Simulation summary

crystal; symmetry; functional; result
ZnBeTe₂; Cm; HSE06; "calculated direct gap E_g^dir 2.99 eV; calculated electronic band gap E_g with SOC included 2.47 eV; calculated minimum direct band gap with spin-orbit coupling 2.78 eV"
C₂₆H₂₂N₄O₂; P1̄; HSE06; "calculated direct gap E_g^dir 2.84 eV; calculated electronic band gap E_g with SOC included 2.84 eV"